Calculations on tetragonal TiHfS4 in P-4m2 with r²SCAN yield a V/N of 19.4 A^3/atom.
Calculations on Ag6InSn in P4/mmm (-3% biaxial strain in the (001) plane) with GGA-PBEsol yield a density of states N(E) averaged over approximately E_F ± 0.2 eV of 0.288 states/eV per atom and a mean in-plane normal stress in the tension-positive convention of -3.498 GPa.
Calculations on monoclinic GaInO3 in Cm (-2.4% biaxial strain in the (010) plane, other dimensions held) with HSE06+D4 yield a calculated band gap E_g of 3.32 eV. In the lab, unstrained GaInO3 (β-Ga2O3 type, C2/m) shows a band gap of 3.3 eV (approximate).
With GGA-PBE, we obtain for WTiO4 in Cmmm (+1.5% biaxial strain in the (001) plane, other dimensions held) a density of states N(E) averaged over approximately E_F ± 0.2 eV of 0.649 states/eV per atom, an energy relative to the unstrained structure of 7.706 meV atom⁻¹ and a mean in-plane normal stress in the tension-positive convention of 7.544 GPa.
With PBE+D3(BJ), we obtain for In2TeSe in R3m a heat of formation of -0.37 eV per atom.
Calculations on hexagonal MoWV2S8 in P-6m2 with DFT-LDA yield a magnetization M of 0.00 μ_B/atom.
With HSE, we obtain for monoclinic CrI2 in P21 a magnetization M of 0.00 μ_B/atom.
With GGA-PBEsol, we obtain for cubic LiCNi3 in Pm-3m a magnetization M of 0.12 μ_B/atom.
With RPBE, we obtain for 2H-GaP a bulk modulus B_0 of 71 GPa. Experimentally, GaP (F-43m) has a bulk modulus of 88.8 GPa.
Calculations on 211 MAX phase AlV2C (-2% biaxial strain in the (0001) plane) with GGA-PBE yield a density of states N(E) averaged over approximately E_F ± 0.2 eV of 0.550 states/eV per atom, an energy relative to the unstrained structure of 11.37 meV atom⁻¹ and a mean in-plane normal stress in the tension-positive convention of -7.603 GPa.
With PET-OMAD-S (machine-learned potential), we obtain for rhombohedral TiHfN2 in R3m a lowest optical-branch frequency at the BZ center (negative for an imaginary mode) of 133.1 cm^-1.
Calculations on orthorhombic Pb2AlPd3Br2 in Imm2 with rev-vdW-DF2 yield a lattice constant a of 3.955 Å, a b lattice parameter of 4.490 Å, a cell length c of 21.98 Å, a ρ of 7.832 g cm⁻³, an average nearest-neighbor distance of 2.701 Å and a smallest first-neighbour distance of bromine of 2.704 Å.